With r²SCAN ΔSCF on r²SCAN+rVV10 geometries, we obtain for a surface Hf atom (bonded to 7 O; 1.8 Å below the adsorbate-free surface's top heavy atom) beside reacted HBr (split into Br (on Hf) and H (on O)) on HfO2(-111) (monoclinic, hydroxylated, 2.3 terminal OH nm⁻² + 2.3 bridging OH nm⁻²) (coverage 0.76 per nm²) (remark: its lab check passed, but had no case like this; other products may be lower; less sure for a transition metal in a compound) a core-level Hf 4f7/2 binding-energy shift (relative to the substrate's own line) of 0.16 eV, an initial-state part of the Hf 4f7/2 shift (relative to the substrate's own line) of 0.06 eV and a final-state (screening) part of the Hf 4f7/2 shift (relative to the substrate's own line) of 0.10 eV.